{"formula": "N on O's site with added H near the interface of amorphous SiO2 on amorphous InGaZnO4 (model 2)", "case": "1.8 Å into the amorphous SiO2 from interface 1", "xc": "HSE", "remark": "one site in one model; shallow levels aren't counted; the passivant doesn't stay bonded at the defect; includes a wider rearrangement of the stack; a more oxidized form may be more stable", "stable charge state at the a-InGaZnO4 VBM [e]": 4}